Calculated properties

| Formula | Case | Functional | Remark | Result |
|---|---|---|---|---|
| amorphous mixed oxide of indium, gallium and zinc in the atomic proportions 2:1:1 | random atom, defects: none | LAK ΔSCF on r2SCAN geometries | not checked against measurements; a learned potential made the glass | average O 1s binding energy shift of 64 sites with respect to the O average in the defect-free film 0.00 eV; lowest O 1s core-level shift among 64 sites, relative to the mean O 1s binding energy of the defect-free film -0.77 eV; ΔBE(O 1s) relative to the O mean in the defect-free film (max of 64 sites) 1.01 eV; 1-standard-deviation spread of the O 1s XPS chemical shift over 64 sites 0.38 eV |
| amorphous SiO2 slab with 2.1 –OSiMe3/nm² and 2.1 OH/nm² on its surface | O atom (in C11H20O2; bonded to C, and to Si of the surface; accepting an H bond from O) of reacted 2,2,6,6-tetramethyl-3,5-heptanedione (enol) (turned into C12H23O2 (with CH3 from the slab, on Si)), adsorbed at an areal density of 0.69/nm² | PBEsol ΔSCF on r2SCAN+rVV10 geometries | not checked against measurements; one small patch, and a learned potential made the glass; the surface is metastable, as it has a lower form; other products may be lower | core-level O 1s binding-energy shift (relative to O bonded to C in gaseous Hthd) -0.48 eV |
| amorphous In-Zn-O with In:Zn = 5:1 | O atom (of a hydroxyl; neighbours Zn at 2.07 Å (which has 4 O), In at 2.14 Å (5 O); H at 0.994 Å; 0.99 Å from the defect) at interstitial H (charge -1; as a hydroxyl; nearest metals Zn at 2.5 Å, In at 2.6 Å, In at 2.9 Å, In at 2.9 Å and In at 3.0 Å) | LAK ΔSCF on r2SCAN geometries | a learned potential made the glass; it may ionize in a larger cell; metals trap two of the electrons, and in HSE06 such forms are almost never as stable as charge +1; without the cell's charged background, about 0.2 eV higher per unit of positive charge | ΔBE(O 1s) relative to the O mean in the defect-free film 0.97 eV |
| amorphous mixed oxide of indium, gallium and zinc in the atomic proportions 1:3:2 | O atom (of a hydroxyl; neighbours Ga at 1.88 Å (which has 5 O), In at 2.59 Å (6 O); H at 0.968 Å; 0.97 Å from the defect) at interstitial H (charge +1; as a hydroxyl; nearest metals Ga at 2.4 Å, Zn at 2.6 Å, In at 3.0 Å, Ga at 3.1 Å and Zn at 3.3 Å) | r2SCAN ΔSCF | a learned potential made the glass; without the cell's charged background, about 0.2 eV higher per unit of positive charge | ΔBE(O 1s) relative to the O mean in the defect-free film 1.07 eV |
| amorphous Ga-Zn-O with Ga:Zn = 1:5 | O atom (neighbours Ga at 1.84 Å (which has 4 O), Zn at 1.93 Å (4 O), Zn at 1.96 Å (4 O); 3.05 Å from the defect) at an O vacancy holding one H (charge +1; as H on metal; the missing O was bonded to 4 Zn; nearest metals Zn at 1.9 Å, Zn at 2.0 Å, Zn at 2.0 Å, Zn at 2.4 Å and Zn at 3.1 Å) | HSE06 ΔSCF on r2SCAN geometries | not checked against measurements; a learned potential made the glass; without the cell's charged background, about 0.2 eV higher per unit of positive charge | ΔBE(O 1s) relative to the O mean in the defect-free film -0.04 eV |
| β-Ga2O3(-201) capped with amorphous SiO2 | O atom (bonded to 1 H at 0.96 Å and 3 Ga at 1.98 to 2.14 Å; bonded to the added H; 1.3 Å into the β-Ga2O3 from the interface) at interstitial H (charge +1; 0.3 Å into the β-Ga2O3 from the interface) in a stack | PBEsol ΔSCF on HSE06 geometries | atoms' shifts narrowly missed their lab check; one small model of the interface; a lower structure may be missing | O 1s core-level shift (CLS) relative to the mean line inside the defect-free β-Ga2O3 2.02 eV; initial-state part of the O 1s shift (relative to the mean line inside the β-Ga2O3 without the defect) 1.29 eV; final-state (screening) part of the O 1s shift (relative to the mean line inside the β-Ga2O3 without the defect) 0.73 eV |
| amorphous In-Ga-O with In:Ga = 1:5 | O atom (neighbours Ga at 1.86 Å (which has 4 O), Ga at 1.91 Å (5 O), In at 2.14 Å (6 O); 3.73 Å from the defect) at an O vacancy (charge +2; the missing O was bonded to 1 In and 2 Ga; nearest metals Ga at 2.5 Å, In at 2.7 Å, In at 3.4 Å, Ga at 3.6 Å and Ga at 3.7 Å) | HSE06 ΔSCF on r2SCAN geometries | not checked against measurements; a learned potential made the glass; includes a lasting rearrangement of the glass; without the cell's charged background, about 0.2 eV higher per unit of positive charge | ΔBE(O 1s) relative to the O mean in the defect-free film -0.44 eV |
| amorphous In-Ga-O with In:Ga = 1:2 | O atom (neighbours Ga at 1.88 Å (which has 5 O), In at 2.11 Å (6 O), In at 2.14 Å (6 O), In at 2.43 Å (6 O)), pristine structure from quench run 4 | LAK ΔSCF on r2SCAN geometries | not checked against measurements; a learned potential made the glass | ΔBE(O 1s) relative to the O mean in the defect-free film -0.05 eV |
| zircon-type ZrSiO4 | V_{Si}-H_{i} complex, charge -3, atom: O with 2 Zr at 1.92 to 2.04 Å, 1.7 Å from the defect | HSE06 ΔSCF on r2SCAN geometries | such values missed their lab check | ΔEB(O 1s) relative to the perfect crystal -3.06 eV |
| amorphous mixed oxide of indium, gallium and zinc in the atomic proportions 2:3:1 | O atom (neighbours Ga at 1.94 Å (which has 5 O), In at 2.14 Å (6 O), Zn at 2.14 Å (4 O), In at 2.17 Å (6 O); 4.0 Å from the defect) at an O vacancy holding one H (charge +1; as H on metal; the missing O was bonded to 2 Ga and 1 Zn; nearest metals Ga at 1.7 Å, Ga at 1.7 Å, Zn at 2.6 Å, Ga at 3.5 Å and Zn at 3.5 Å) | LAK ΔSCF on r2SCAN geometries | not checked against measurements; a learned potential made the glass; includes a lasting rearrangement of the glass; without the cell's charged background, about 0.2 eV higher per unit of positive charge | ΔBE(O 1s) relative to the O mean in the defect-free film -0.10 eV |
| HfO2/SiO2 bilayer on (110) silicon | O atom (bonded to 3 Hf at 1.97 to 2.27 Å; 2.7 Å from the defect's centre; 1.2 Å into the amorphous HfO2 from the SiO2/HfO2 interface nearest the channel's upper face) at an O vacancy (charge +2; 0.9 Å into the amorphous HfO2 from the SiO2/HfO2 interface nearest the channel's upper face) in a stack | HSE06 ΔSCF | atoms' shifts narrowly missed their lab check; one small model of the interface; includes a wider rearrangement of the stack; includes this model's interface dipole | EB(O 1s) − mean EB(O 1s, interior of defect-free a-SiO2 on the upper channel face) -0.67 eV |
| amorphous HfO2 on single-layer MoS2 | O atom (bonded to 4 Hf at 2.09 to 2.39 Å; 4.6 Å from the defect's centre; 5.1 Å into the amorphous HfO2 from the other interface) at an O vacancy (charge +2; 4.2 Å into the amorphous HfO2 from the interface) in a stack | r2SCAN ΔSCF on HSE06+D3(BJ) geometries | atoms' shifts narrowly missed their lab check; one small model of the interface | O 1s XPS peak shift toward higher binding energy from the average position inside the amorphous HfO2 before the defect is introduced 0.78 eV |